Calculated properties

* orthorhombic CaYZn2Ga4 [Amm2], at the lattice parameters of CaYAu2Ga4: DFT (PBEsol) density of states within about 0.2 eV of the Fermi level 0.335 states/eV per atom